DFT (r2SCAN) run on Re₂Al in #139, interstitial Al (Alᵢ) (remark: not checked against measurements; a lower path may exist) finished: activation volume of migration in the basal plane = -0.8 Å³, Vineyard attempt frequency in the basal plane = 1.5 THz, absolute value of the imaginary vibrational frequency at the transition state for diffusion within the basal plane = 1.5 THz
DFT (r2SCAN) run on Ru₂Al₃ in #139, Al-site vacancy (VAl) (remark: not checked against measurements; a lower path may exist; uses lower magnetic states in which it wasn't relaxed) finished: ΔVm (c axis) = 7.4 Å³, effective attempt frequency from the Vineyard formula, c direction = 2.0 THz, modulus of the saddle-point imaginary phonon frequency for c-axis migration = 4.9 THz
DFT (r2SCAN) run on osmium monosilicide in #221, Si-site vacancy (VSi) (remark: not checked against measurements; uses lower magnetic states in which it wasn't relaxed) finished: migration activation volume = 6.9 Å³, effective attempt frequency ν* from the Vineyard formula = 0.59 THz, magnitude of the unstable-mode frequency at the saddle point = 5.3 THz
DFT (r2SCAN) run on Al3Y in P63/mmc, Al-Y divacancy (remark: not checked against measurements; a lower path may exist) finished: activation volume of migration in the basal plane = 8.3 Å³, Vineyard attempt frequency in the basal plane = 24 THz, absolute value of the imaginary vibrational frequency at the transition state for diffusion within the basal plane = 2.6 THz